Crystal  System  Functional  Remark  VBM at Γ relative to the vacuum level above [eV]  VBM weight on layer 1 from the bottom [%]  VBM weight on layer 2 from the bottom [%]  E$_{CBM}$ at wave vector 0.53 × ΓK w.r.t. the vacuum above the top surface [eV]  Layer-projected weight of the conduction band minimum (CBM) on layer 1 from the bottom [%]  Layer-projected weight of the conduction band minimum (CBM) on layer 2 from the bottom [%]
2L WS$_{2}$ (3R, AbA/BcB)  under a normal load of 0.5 GPa, stacking sequence read from the bottom, uppercase = anion  rev-vdW-DF2 with spin-orbit coupling  not checked against measurements  -5.540  46  54  -4.307  63  37